We ran r2SCAN meta-GGA on the (01$\bar{1}$2) facet of O3 Sc1 Y1 (R$\bar{3}$, #148) (O-terminated, with O and Y beneath) and found that its computed E$_{gap}$ at the surface is 4.11 eV.